Computed values

| formula | method | interface energy [J/m²] |
|---|---|---|
| TaN/CdSe(000-1) stack | r2SCAN | 0.32 |
| Na/Ga2AsSb(001) stack | r2SCAN | -1.16 |
| Yb3Si5 on 4H-SiC(000-1) | r2SCAN | 1.71 |
| MoN on GaN(000-1) | r2SCAN | -0.12 |
| IrTe2/ZnSe(001) stack | r2SCAN | 0.85 |
| Bi on In2AsP(001) | r2SCAN | 0.52 |
| MoN on AlGaAs2(110) | r2SCAN | 0.20 |
| CuTe on SiGe(001) | r2SCAN | 0.15 |
| Y3Au2/β-Ga2O3(100) stack | r2SCAN | -3.65 |
| Yb/AlGaSb2(110) stack | r2SCAN | -2.26 |
| ErSi/InAlP2(001) stack | r2SCAN | -0.98 |
| LaPd5/6H-SiC(000-1) stack | r2SCAN | 0.25 |